Computed values

compound & functional & remark & result \\
\hline
fcc Ag(111)/rhombohedral B$_6$P(0001) interface & r2SCAN+rVV10 & this method failed a lab check: work of separation & work of separation W$_{sep}$ 2.35 J m-2 \\
rhombohedral CaSnF$_6$(01$\bar{1}$2)/hexagonal InGaO$_3$(0001) interface & r2SCAN+rVV10 & - & work of separation W$_{sep}$ 0.660 J m-2; d$_{min}$ (film–substrate) 2.01 angstrom; interface dipole potential -1.04 eV \\
cubic TaN(100)/cubic CaO(100) interface, fit 2 & r2SCAN+rVV10 & this method failed a lab check: work of separation & work of separation W$_{sep}$ 0.765 J m-2 \\
hexagonal ZnO(11$\bar{2}$0)/rhombohedral RbLaO$_2$(10$\bar{1}$4) interface & r2SCAN+rVV10 & - & work of separation W$_{sep}$ 1.53 J m-2; d$_{min}$ (film–substrate) 2.00 angstrom; interface dipole potential 3.23 eV \\
Mg(0001) bonded to MgF$_2$(110) & r2SCAN+rVV10 & this method failed a lab check: a work of adhesion's change between two substrates & work of separation W$_{sep}$ 0.630 J m-2; work of adhesion (lesser of the work of separation and twice the metal surface energy) 0.629 J m-2; contact angle θ 92.9 ° \\
cubic CuBr(110)/perovskite LaRhO$_3$(001) interface & r2SCAN+rVV10 & - & work of separation W$_{sep}$ 1.51 J m-2; d$_{min}$ (film–substrate) 1.86 angstrom; interface dipole potential 0.861 eV \\
F-43m GaSb(111)A on Immm CsO(010) & r2SCAN+rVV10 & - & work of separation W$_{sep}$ 0.703 J m-2; d$_{min}$ (film–substrate) 2.05 angstrom; interface dipole potential 2.47 eV \\
β-Ba$_2$TiO$_4$(010)/4H SiC(0001)A interface & r2SCAN+rVV10 & - & work of separation W$_{sep}$ 2.20 J m-2; d$_{min}$ (film–substrate) 1.69 angstrom; interface dipole potential -1.74 eV \\
rhombohedral NaBiO$_3$(0001)/rhombohedral Ga$_2$O$_3$(01$\bar{1}$2) interface & r2SCAN+rVV10 & - & work of separation W$_{sep}$ 0.651 J m-2; d$_{min}$ (film–substrate) 1.99 angstrom; interface dipole potential -2.17 eV \\
cubic TiN(100)/hexagonal YGa$_2$(0001) interface & r2SCAN+rVV10 & - & work of separation W$_{sep}$ 1.83 J m-2; d$_{min}$ (film–substrate) 2.39 angstrom; work function of the film minus that of the substrate -0.943 eV \\
monoclinic Al$_2$O$_3$(100)/cubic SiGe(110) interface & r2SCAN+rVV10 & - & work of separation W$_{sep}$ 0.294 J m-2; d$_{min}$ (film–substrate) 1.71 angstrom; interface dipole potential -0.777 eV \\
fcc Th(111)/hexagonal AlN(0001)A interface & r2SCAN+rVV10 & this method failed a lab check: work of separation & work of separation W$_{sep}$ 3.31 J m-2 \\
Re(0001) bonded to Ta$_2$C(01$\bar{1}$1) & r2SCAN+rVV10 & - & work of separation W$_{sep}$ 4.66 J m-2; work of adhesion (lesser of the work of separation and twice the metal surface energy) 4.66 J m-2; contact angle θ 63.1 °; interfacial distance 2.09 angstrom \\
Fm-3m KCl(100) on P4/nmm AcOCl(001) & r2SCAN+rVV10 & - & work of separation W$_{sep}$ 0.379 J m-2; d$_{min}$ (film–substrate) 2.93 angstrom; interface dipole potential -1.34 eV \\
tetragonal SnO(001)/trigonal SrSb$_2$O$_6$(10$\bar{1}$2) interface & r2SCAN+rVV10 & - & work of separation W$_{sep}$ 0.627 J m-2; d$_{min}$ (film–substrate) 1.98 angstrom; interface dipole potential -0.621 eV \\
orthorhombic SrHfO$_3$(010)/tetragonal InGaAs$_2$(001) [zincblende (100)] interface & r2SCAN+rVV10 & - & work of separation W$_{sep}$ 1.33 J m-2; d$_{min}$ (film–substrate) 1.87 angstrom; interface dipole potential -1.01 eV \\
CsCl-type HoHg(111)/fcc Cu(111) interface & r2SCAN+rVV10 & - & work of separation W$_{sep}$ 2.65 J m-2; d$_{min}$ (film–substrate) 2.62 angstrom; work function of the film minus that of the substrate -0.815 eV \\
fcc Pt(100)/tetragonal Zr$_3$Ge(100) interface & r2SCAN+rVV10 & - & work of separation W$_{sep}$ 5.53 J m-2; d$_{min}$ (film–substrate) 2.49 angstrom; work function of the film minus that of the substrate 2.27 eV \\
cubic NaF(100)/orthorhombic SrZnO$_2$(101) interface & r2SCAN+rVV10 & - & work of separation W$_{sep}$ 0.926 J m-2; d$_{min}$ (film–substrate) 2.01 angstrom; interface dipole potential -0.112 eV \\
Fm-3m VN(100) on Fm-3m SrO(100) & r2SCAN+rVV10 & this method failed a lab check: work of separation & work of separation W$_{sep}$ 0.681 J m-2 \\
cubic SrO(100)/orthorhombic ScAlO$_3$(001) interface & r2SCAN+rVV10 & - & work of separation W$_{sep}$ 1.04 J m-2; d$_{min}$ (film–substrate) 2.03 angstrom; interface dipole potential -2.36 eV \\
trigonal SnSe$_2$(0001)/rock-salt CdO(100) interface & r2SCAN+rVV10 & - & work of separation W$_{sep}$ 0.515 J m-2; d$_{min}$ (film–substrate) 2.91 angstrom; interface dipole potential 0.488 eV \\
Fm-3m BaF2(111) on I41/a CaWO4(112), fit 2 & r2SCAN+rVV10 & - & work of separation W$_{sep}$ 0.786 J m-2; d$_{min}$ (film–substrate) 2.17 angstrom; interface dipole potential -1.08 eV \\
Fm-3m HfN(100) on I4/mmm In(001) & r2SCAN+rVV10 & - & work of separation W$_{sep}$ 1.31 J m-2; d$_{min}$ (film–substrate) 2.56 angstrom; work function of the film minus that of the substrate -1.67 eV \\